DFT results

crystal & case & theory & remark & result \\
\hline
a-HfO2 functionalized with OH at 6.7 groups/nm² & Cl atom (bonded to Al; accepting an H bond from O) of intact adsorbed AlMe2Cl, coverage 0.84 per nm² & HSE06 ΔSCF on r²SCAN+rVV10 geometries & its lab check passed, but had no case like this; one small patch, and a learned potential made the glass & core-level Cl 2p3/2 binding energy (from the vacuum level of the adsorbate-free surface, calibrated to one measured line) 203.13 eV \\
β-Si3N4 (0001) facet functionalized with NH2 at 6.0/nm² and NH at 6.0/nm² & Cl atom (bonded to B; accepting an H bond from N; one of 3 alike) of intact adsorbed BCl3, coverage 0.67 per nm² & HSE06 ΔSCF on r²SCAN+rVV10 geometries & its lab check passed, but had no case like this & core-level Cl 2p3/2 binding energy (from the vacuum level of the adsorbate-free surface, calibrated to one measured line) 203.09 eV \\
bare Ru(0001) surface & Cl atom (bonded to 3 Ru of the surface) of the adsorbed product of the step MoOCl4 → MoOCl3* + Cl*, coverage 0.99 per nm² & PBEsol ΔSCF on r²SCAN+rVV10 geometries & its lab check passed, but had no case like this; the product may have lower forms & core-level Cl 2p3/2 binding energy (from the Fermi level, calibrated to one measured line) 198.95 eV \\
bare NiSi(010), in the setting Pnma, whose b is the shortest axis & Cl atom (bonded to Si, and to Ni of the surface; one of 2 alike) of intact adsorbed SiMeCl3, coverage 0.89 per nm² & PBEsol ΔSCF on r²SCAN+rVV10 geometries & its lab check passed, but had no case like this; the thin slab distorts; the surface is metastable, as it has a lower form; at best metastable, as a reacted form is lower & core-level Cl 2p3/2 binding energy (from the Fermi level, calibrated to one measured line) 198.50 eV \\
a-Al2O3 functionalized with OH at 7.2 groups/nm² & Cl atom (bonded to In; Cl-In 2.36 Å) of intact adsorbed InCl3, coverage 0.90 per nm² & PBEsol ΔSCF on r²SCAN+rVV10 geometries & its lab check passed, but had no case like this; one small patch, and a learned potential made the glass; the surface is metastable, as it has a lower form; a bond of the surface opens & core-level Cl 2p3/2 binding energy (from the vacuum level of the adsorbate-free surface, calibrated to one measured line) 202.99 eV \\
bare Ta(110) & Cl atom (bonded to 3 Ta of the surface; Cl-surface Ta 2.52 to 2.63 Å; one of 2 alike) of reacted AlCl3 (split into Al (on Ta) and 3 × Cl (on Ta)), coverage 0.81 per nm² & r²SCAN ΔSCF on r²SCAN+rVV10 geometries & its lab check passed, but had no case like this; other products may be lower & core-level Cl 2p3/2 binding energy (from the Fermi level, calibrated to one measured line) 199.51 eV \\
bare amorphous InGaZnO4 & Cl atom (bonded to Si, and to Zn of the surface) of intact adsorbed SiCl4, coverage 0.86 per nm² & HSE06 ΔSCF on r²SCAN+rVV10 geometries & its lab check passed, but had no case like this; one small patch, and a learned potential made the glass; at best metastable, as a reacted form is lower & core-level Cl 2p3/2 binding energy (from the vacuum level of the adsorbate-free surface, calibrated to one measured line) 205.64 eV \\
hydroxylated (-111) face of monoclinic-phase ZrO2 bearing 4.5 bridging OH groups per square nanometer & Cl atom (bonded to Zr of the surface; accepting an H bond from O) of reacted Si(nPr)Cl3 (split into C3H7Cl2Si (on O and Zr) and Cl (on Zr)), coverage 0.75 per nm² & r²SCAN ΔSCF on r²SCAN+rVV10 geometries & its lab check passed, but had no case like this; other products may be lower & core-level Cl 2p3/2 binding energy (from the vacuum level of the adsorbate-free surface, calibrated to one measured line) 202.31 eV \\
Si(100)-(2×1), with one F on each dimer atom & Cl atom (bonded to Mo; one of 2 alike) of intact adsorbed MoO2Cl2, coverage 0.85 per nm² & PBEsol ΔSCF on r²SCAN+rVV10 geometries & its lab check passed, but had no case like this; a bond of the surface opens; less sure, as electrons probably drifted into a level that the hole pulls down & core-level Cl 2p3/2 binding energy (from the vacuum level of the adsorbate-free surface, calibrated to one measured line) 204.77 eV \\
bare Mo(110) & Cl atom (bonded to Al, and to 2 Mo of the surface) of intact adsorbed AlCl3, coverage 0.89 per nm² & r²SCAN ΔSCF on r²SCAN+rVV10 geometries & its lab check passed, but had no case like this; at best metastable, as a reacted form is lower & core-level Cl 2p3/2 binding energy (from the Fermi level, calibrated to one measured line) 199.32 eV \\
bare W(110) surface & Cl atom (bonded to 3 W of the surface) of the adsorbed product of the step MoO2Cl2 → MoO2Cl* + Cl*, coverage 0.88 per nm² & RPBE ΔSCF on r²SCAN+rVV10 geometries & its lab check passed, but had no case like this; the product may have lower forms & core-level Cl 2p3/2 binding energy (from the Fermi level, calibrated to one measured line) 199.59 eV \\
a-SiO2 functionalized with OH at 4.1 groups/nm² & Cl atom (in Cl2Zr; bonded to Zr; one of 2 alike) of the adsorbed product of the step O-H* + O-ZrCl3* → (O)2ZrCl2* + HCl (earlier: ZrCl4 binds at O-H and loses Cl as HCl), coverage 0.69 per nm² & PBEsol ΔSCF on r²SCAN+rVV10 geometries & its lab check passed, but had no case like this; one small patch, and a learned potential made the glass; the surface is metastable, as it has a lower form; the product may have lower forms & core-level Cl 2p3/2 binding energy (from the vacuum level of the adsorbate-free surface, calibrated to one measured line) 205.17 eV \\
In2O3(111) (bixbyite, clean surface) & Cl atom (bonded to 3 In of the surface) of reacted MoO2Cl2 (split into ClMoO2 (on In and O) and Cl (on In)), coverage 0.56 per nm² & PBEsol ΔSCF on r²SCAN+rVV10 geometries & its lab check passed, but had no case like this; other products may be lower & core-level Cl 2p3/2 binding energy (from the vacuum level of the adsorbate-free surface, calibrated to one measured line) 204.30 eV \\
bare CoSi2(111) slab whose topmost trilayer is Si–Co–Si & Cl atom (in Cl3Ge; bonded to Ge, and to Si of the surface) of reacted GeCl4 (split into Cl3Ge (on Co and Si) and Cl (on Co and Si)), coverage 0.91 per nm² & PBEsol ΔSCF on r²SCAN+rVV10 geometries & its lab check passed, but had no case like this; other products may be lower & core-level Cl 2p3/2 binding energy (from the Fermi level, calibrated to one measured line) 198.57 eV \\
Ir(111), with a quarter layer of O in fcc hollows (2×2) & Cl atom (bonded to Al, and to Ir of the surface) of intact adsorbed AlMe2Cl, coverage 0.98 per nm² & RPBE ΔSCF on r²SCAN+rVV10 geometries & its lab check passed, but had no case like this; at best metastable, as a reacted form is lower & core-level Cl 2p3/2 binding energy (from the Fermi level, calibrated to one measured line) 198.26 eV \\
bare r-TiO2(110) (rutile phase) & Cl atom (bonded to Ti of the surface) of the adsorbed product of the step HfCl4 → HfCl3* + Cl*, coverage 0.87 per nm² & HSE06 ΔSCF on r²SCAN+rVV10 geometries & its lab check passed, but had no case like this; the product may have lower forms & core-level Cl 2p3/2 binding energy (from the vacuum level of the adsorbate-free surface, calibrated to one measured line) 204.01 eV \\
clean (110) surface of GaAs & Cl atom (in ClMoO2; bonded to Mo) of the adsorbed product of the step MoO2Cl2 → MoO2Cl* + Cl*, coverage 0.74 per nm² & r²SCAN ΔSCF on r²SCAN+rVV10 geometries & its lab check passed, but had no case like this; the product may have lower forms; less sure, as electrons probably drifted into a level that the hole pulls down & core-level Cl 2p3/2 binding energy (from the vacuum level of the adsorbate-free surface, calibrated to one measured line) 204.28 eV \\
TiN(001)/a-HfO2/TiN(001) MIM structure with 5.2 added oxygen atoms per nm² & added Cl atom (bonded to 4 Ti at 2.40 to 2.55 Å and 1 Hf at 2.90 Å; in the electrode's outer plane) at Cl on N's site (in the electrode's outer plane) in a stack & r²SCAN ΔSCF & atoms' shifts narrowly missed their lab check; one small model of the interface; the stack has a lower, rebuilt form; includes a wider rearrangement of the stack; atoms move off their sites; the oxide's binding energies are probably too high & core-level Cl 2p3/2 binding energy (from the Fermi level, calibrated to one measured line) 200.12 eV \\
clean (100) surface of TiN & Cl atom (bonded to Al, and to Ti of the surface; one of 3 alike) of intact adsorbed AlCl3, coverage 0.86 per nm² & PBEsol ΔSCF on r²SCAN+rVV10 geometries & its lab check passed, but had no case like this & core-level Cl 2p3/2 binding energy (from the Fermi level, calibrated to one measured line) 200.22 eV \\
clean (110) surface of NiAl & Cl atom (bonded to Al and 2 Ni of the surface) of reacted GaCl3 (split into Cl2Ga (on Al and Ni) and Cl (on Al and Ni)), coverage 1.08 per nm² & RPBE ΔSCF on r²SCAN+rVV10 geometries & its lab check passed, but had no case like this; other products may be lower & core-level Cl 2p3/2 binding energy (from the Fermi level, calibrated to one measured line) 198.93 eV \\
bare Rh(111) surface & Cl atom (bonded to Si) of intact adsorbed SiCl4, coverage 1.01 per nm² & PBEsol ΔSCF on r²SCAN+rVV10 geometries & its lab check passed, but had no case like this; at best metastable, as a reacted form is lower; a charge-transfer final state, so the main line may lie higher & core-level Cl 2p3/2 binding energy (from the Fermi level, calibrated to one measured line) 200.47 eV \\
clean (100) surface of MgO & Cl atom (bonded to Si, and to Mg of the surface; Cl-Si 2.13 Å, Cl-surface Mg 2.74 Å) of intact adsorbed Si2Cl6, coverage 0.71 per nm² & PBEsol ΔSCF on r²SCAN+rVV10 geometries & its lab check passed, but had no case like this; a bond of the surface opens & core-level Cl 2p3/2 binding energy (from the vacuum level of the adsorbate-free surface, calibrated to one measured line) 204.04 eV \\
W(001)/Hf0.5Zr0.5O2 (orthorhombic)/W(001) + 6.0 O/nm² & added Cl atom (bonded to 2 W at 2.44 to 2.50 Å and 1 Zr at 2.49 Å; 1.5 Å into the orthorhombic Hf0.5Zr0.5O2 from the electrode's outer plane that the polarization points towards) at Cl on O's site (1.5 Å into the orthorhombic Hf0.5Zr0.5O2 from the electrode's outer plane that the polarization points towards) in a stack & LAK ΔSCF on r²SCAN geometries & atoms' shifts narrowly missed their lab check; one small model of the interface; the stack has a lower, rebuilt form; includes a wider rearrangement of the stack; the oxide's binding energies are probably too high & core-level Cl 2p3/2 binding energy (from the Fermi level, calibrated to one measured line) 199.67 eV \\
clean (110) surface of RuAl & Cl atom (bonded to Al, and to Ru of the surface; one of 2 alike) of intact adsorbed AlMeCl2, coverage 1.00 per nm² & r²SCAN ΔSCF on r²SCAN+rVV10 geometries & its lab check passed, but had no case like this; at best metastable, as a reacted form is lower & core-level Cl 2p3/2 binding energy (from the Fermi level, calibrated to one measured line) 198.75 eV \\
gaseous chlorodimethylaluminium (AlMe2Cl) & Cl atom (bonded to Al), isolated molecule & HSE06 ΔSCF on r²SCAN+rVV10 geometries & its lab check passed, but lacked some of these elements & core-level Cl 2p3/2 binding energy (from the vacuum level, calibrated to one measured line) 205.33 eV; core-level Cl 2p3/2 binding-energy shift (relative to Cl bonded to H in gaseous HCl) -2.06 eV \\
bare Cu(111) surface & Cl atom (bonded to 3 Cu of the surface) of reacted ZnCl2 (split into ClZn (on Cu) and Cl (on Cu)), coverage 1.14 per nm² & r²SCAN ΔSCF on r²SCAN+rVV10 geometries & its lab check passed, but had no case like this; other products may be lower & core-level Cl 2p3/2 binding energy (from the Fermi level, calibrated to one measured line) 198.28 eV \\
bare wurtzite ZnO(10-10) surface & Cl atom (bonded to 2 Zn of the surface) of the adsorbed product of the step HfCl4 → HfCl3* + Cl*, coverage 0.75 per nm² & PBEsol ΔSCF on r²SCAN+rVV10 geometries & its lab check passed, but had no case like this; the product may have lower forms & core-level Cl 2p3/2 binding energy (from the vacuum level of the adsorbate-free surface, calibrated to one measured line) 203.59 eV \\
clean cubic TaN(100) in a distorted geometry & Cl atom (bonded to Ta of the surface; one of 4 alike) of reacted SiCl4 (split into Si (on N) and 4 × Cl (on Ta)), coverage 0.65 per nm² & r²SCAN ΔSCF on r²SCAN+rVV10 geometries & its lab check passed, but had no case like this; the thin slab distorts; the surface is metastable, as it has a lower form; the slab is probably too thin, so it may be 0.4 eV off; other products may be lower & core-level Cl 2p3/2 binding energy (from the Fermi level, calibrated to one measured line) 198.85 eV \\
(111) face of germanium whose topmost atoms each carry a single chlorine atom & surface Cl atom (bonded to Ge; level with the surface's top heavy atom; one of 9 alike) & r²SCAN ΔSCF on r²SCAN+rVV10 geometries & - & core-level Cl 2p3/2 binding energy (from the vacuum level, calibrated to one measured line) 204.28 eV \\